Simulation summary

Formula; Symmetry; System; Functional; Remark; Result
gas-phase dissociative electron attachment e⁻ + SiMe3(acac) → SiMe3 + acac⁻; -; acac: acetylacetonato; B2GP-PLYP-D3(BJ)//ωB97X-D3(BJ); not checked against measurements; 0 K thermochemical threshold energy 1.47 eV
cleavage of the Si–N bond of SiF2-NH in cyclic SiF2NH(SiH2NH)2, a cluster model for silicon nitride, by aqueous OH⁻; -; 3 further explicit waters, etchant at 1 mol/L, associative path; ωB97M-V/SMD//B3LYP-D4; "this method missed its lab check; ωB97M-V's Si-N barriers are far below those from measured etch rates"; "gas-phase electronic energy component of the Gibbs free energy of activation at 25 °C -78.7 kJ/mol; solvation part of ΔG_act (continuum model, T = 25 °C) 62.4 kJ/mol; zero-point energy contribution to the Gibbs free energy of activation at 25 °C 10.6 kJ/mol; thermal enthalpy part of the Gibbs energy barrier at 25 °C -2.8 kJ/mol; entropic contribution (−TΔS‡) to the Gibbs free energy of activation at 25 °C 62.1 kJ/mol"
loss of one Br atom from adsorbed SiBrI to the surface, forming SiI* and Br*, on Si-terminated MoSi2(112) in the tetragonal phase; -; -; harmonic transition-state theory on r²SCAN+rVV10//rev-vdW-DF2; "the same calculation in rev-vdW-DF2 missed its lab check on barriers; the surface itself rearranges"; log10(k_rev/s⁻¹) at 300 °C, per site at unit coverages 6.9
gas-phase reaction ZrI4 + NH3 → ZrI3(NH2) + HI; -; -; ωB97M-V//PBE0-D3(BJ); "not checked against measurements; the barrier from the reactants' complex may be much higher"; "ΔH^‡ at 298 K for one step, referenced to isolated reactants 73.3 kJ/mol; one-step Gibbs free energy barrier at 298 K and 1 bar relative to the separated reactants 111 kJ/mol; one-step Gibbs free energy barrier at 500 K and 1 bar relative to the separated reactants 137 kJ/mol; one-step Gibbs free energy barrier at 700 K and 1 bar relative to the separated reactants 163 kJ/mol"
Cu substituting for Ir at the Σ5 (310)[001] symmetric tilt grain boundary in CsCl-type IrAl; -; one solute atom per 0.85 nm²; RPBE; not checked against measurements; Rice-Wang ΔW_sep per solute, most favorable free-surface site on either side of the fracture (< 0 embrittling) -0.21 eV
bare RuAl (110) substrate; -; "surface Al atom (bonded to 6 Ru and 4 Al, and to Cl of the adsorbate; 0.1 Å below the adsorbate-free surface's top heavy atom) beside reacted TaCl5 (split into Cl4Ta (on Al and Ru) and Cl (on Al and Ru)), coverage 1.00 per nm²"; r²SCAN ΔSCF on r²SCAN+rVV10 geometries; "its lab check passed, but had no case like this; its calibration, in a metal, may not carry over; other products may be lower"; binding energy E_b of the aluminum 2p3/2 level with respect to the Fermi energy after calibration to one experimental line 72.38 eV
2-atom Ir nanocluster on β-Si3N4(10-10) whose surface holds 4.5 NH2 and 4.5 NH per nm²; -; lowest form found, unreacted with the surface; rev-vdW-DF2; "the same calculation in r2SCAN+rVV10 missed its lab check; a lower flat form between the capping groups may have been missed; rests on an intact structure that is metastable against reacting with the surface"; "E_f/atom, referenced to the bulk metal 3.92 eV; binding energy per atom relative to free atoms (positive = bound) 3.79 eV"
Al2O3; -; recoiling O atom, corundum structure, bonded to 4 Al, 190-atom cell at 0 K, kicked along [-0.57 1 -0.43 -0.25], 48° from pointing at a bonded neighbour, on a line that passes 1.1 Å from the O atom 4.5 Å ahead, one trajectory after a recoil of 32.6 eV; HSE06 on r²SCAN geometries; not checked against measurements; stored defect energy after relaxation 11.11 eV
amorphous In-Zn oxide (In:Zn = 5:1); -; "In atom (neighbours O at 2.10, 2.12, 2.22, 2.23, 2.31 and 2.46 Å; nearest metal Zn at 3.14 Å; 4.61 Å from the defect) at interstitial H (charge 0; as H on metal; nearest metals Zn at 1.9 Å, Zn at 2.8 Å, Zn at 3.0 Å, In at 3.0 Å and In at 3.1 Å)"; DFT (r2SCAN); "a learned potential made the glass; this form is never the stable one in HSE06"; "atomic s spin population ρ_s in the PAW sphere 0.002 electrons; atomic p spin population (PAW sphere) 0.003 electrons; n_d↑ − n_d↓ in the atom's PAW sphere 0.002 electrons"
4H-silicon carbide; P6_3mc; Ni_i, 4H polytype, neutral, 1e20 defects/cm³; HSE06 (partly with r²SCAN force constants) + T-matrix and Boltzmann transport; "the same calculation in r2SCAN missed its lab check; from a small supercell, whose images affect the defect strongly"; "mean defect scattering rate of 2 THz phonons 0.53 ns⁻¹; mean defect scattering rate of 3 THz phonons 4.8 ns⁻¹; mean defect scattering rate of 4 THz phonons 54 ns⁻¹; mean defect scattering rate of 6 THz phonons 130 ns⁻¹; mean defect scattering rate of 8 THz phonons 52 ns⁻¹; mean defect scattering rate of 12 THz phonons 49 ns⁻¹"
initially clean Mo(110) after adsorption of 4.8 Cl atoms per nm²; -; 0.84 nm² cell; rev-vdW-DF2//r²SCAN+rVV10; r2SCAN+rVV10 missed its lab check on level shifts; "work function 4.66 eV; shift in work function (ΔΦ) caused by the surface modification -0.12 eV"
hydroxylated m-HfO2(-111) surface (OH coverage: 2.3 nm⁻² terminal, 2.3 nm⁻² bridging); -; "band of the W-O stretch of O bonded to W (mixed with the bend of OH bonded to two Hf; one mode per cell) at the reacting site after the step O-H* + WF6 → O-WF5* + HF, 1.3 nm² cell"; r²SCAN+rVV10; the product may have lower forms; "average length of the stretching bonds 1.706 angstrom; Cartesian IFC between the bonded atoms in the bond direction 50.9 eV/Å²; assigned motion's contribution to the vibrational band 73 %"